First-principles data

We ran PBE on Sc₂InN₃ (P3̄m1, #164) and found that its V/N is 12 Å3/atom.

When HfTi₂N₃ (P3̄m1, #164) is calculated with SevenNet-0 (machine-learned potential), the G_Hill is 116.7 GPa, the Young's modulus E in the Hill approximation is 307.0 GPa, the second-order elastic constant C11 is 427.7 GPa, the second-order elastic constant C12 is 187.1 GPa, the second-order elastic constant C13 is 225.2 GPa and the second-order elastic constant C33 is 369.4 GPa.

We ran PBEsol on TiSiC₂ (P4̄m2, #115) (biaxially strained by -2.4% in the (110) plane) and found that its longitudinal acoustic velocity (polycrystalline average) is 8.729 km/s, its isotropic aggregate VS is 3.944 km/s and its Debye temperature from elastic constants is 587.9 K.

We ran PBE+D3(BJ) on H₂CdO₂ (P3̄m1, #164) (biaxially strained by +2% in the (0001) plane) (remark: doubtful) and found that its minimum distance from O to its nearest neighbors is 0.969 Å and its maximum first-shell O–neighbour separation r_max is 0.969 Å.